At the r2SCAN level, Ba4Zr3TiO12 (space group I4mm) shows an E(VB) − E(VB−1) of 0.01 eV. According to r2SCAN+rVV10, Sn4GeSe6 (space group Cc) has an average atomic basin volume of tin from Bader analysis of 28.1 Å3, an average atomic basin volume of germanium from Bader analysis of 15.1 Å3 and an average atomic basin volume of selenium from Bader analysis of 34.5 Å3.